Computed values

With r²SCAN, we obtain for the Au/Ga₂AsP (001) contact an interface energy of 0.522 J/m².
Calculations on the Ta/InP (110) contact with r²SCAN yield an interface energy of -0.501 J/m².
With r²SCAN, we obtain for the V₃Si/Cd₂SeTe (001) contact an interface energy of 0.982 J/m².
With r²SCAN, we obtain for Pt3Si on SiGe(001) an interface energy of -0.121 J/m².
With r²SCAN, we obtain for the In/GaP (001) contact an interface energy of 0.341 J/m².
With r²SCAN, we obtain for the Hf/GaAs (110) contact an interface energy of -0.407 J/m².
With r²SCAN, we obtain for the CaSi/Ge (111) contact an interface energy of 0.226 J/m².
With r²SCAN, we obtain for the Pt₂Si/Si (001) contact, with segregated Mo an interface energy of 0.720 J/m².
Calculations on HfC on CdZnTe2(001) with r²SCAN yield an interface energy of 1.26 J/m².
Calculations on Ta5Si3 on Si(001) with r²SCAN yield an interface energy of 1.63 J/m².
With r²SCAN, we obtain for the Gd₃Si₅/Ge (111) contact an interface energy of -0.419 J/m².
Calculations on Pd2Si on AlAs(110) with r²SCAN yield an interface energy of 1.04 J/m².
Calculations on YSi on In2AsP(001) with r²SCAN yield an interface energy of -0.331 J/m².
With r²SCAN, we obtain for the ErSi/SiGe (001) contact an interface energy of 0.945 J/m².
Calculations on the Gd/AlGaSb₂ (001) contact with r²SCAN yield an interface energy of -2.37 J/m².
With r²SCAN, we obtain for the LaSi/InAs (001) contact an interface energy of -0.880 J/m².
Calculations on the Sb/Ge (001) contact with r²SCAN yield an interface energy of 0.453 J/m².
Calculations on Rh on GaAs(001) with r²SCAN yield an interface energy of 0.181 J/m².
Calculations on the RuO₂/GaP (110) contact with r²SCAN yield an interface energy of -2.31 J/m².
With r²SCAN, we obtain for the TiGe₂/InGaAs₂ (110) contact an interface energy of 0.838 J/m².
Calculations on HfN on CdZnTe2(110) with r²SCAN yield an interface energy of 0.926 J/m².
With r²SCAN, we obtain for NiSi2 on InAlAs2(001) an interface energy of 1.23 J/m².
With r²SCAN, we obtain for the Ir/SiGe (001) contact an interface energy of -0.890 J/m².
With r²SCAN, we obtain for the CoSi/Ga₂AsSb (001) contact an interface energy of 1.51 J/m².
Calculations on the WGe₂/AlAs (001) contact with r²SCAN yield an interface energy of 1.46 J/m².
With r²SCAN, we obtain for the Sm/CdS (0001) contact an interface energy of -3.96 J/m².
With r²SCAN, we obtain for Cu on Ga2AsSb(001) an interface energy of 0.808 J/m².
Calculations on the TiSi₂/AlP (110) contact with r²SCAN yield an interface energy of 1.50 J/m².
With r²SCAN, we obtain for the Er/GaSb (001) contact an interface energy of -2.34 J/m².
Calculations on TiSi on GaSb(110) with r²SCAN yield an interface energy of 1.04 J/m².
Calculations on the YGe/SiGe (001) contact with r²SCAN yield an interface energy of 0.811 J/m².
Calculations on the Ca/InGaAs₂ (001) contact with r²SCAN yield an interface energy of -3.30 J/m².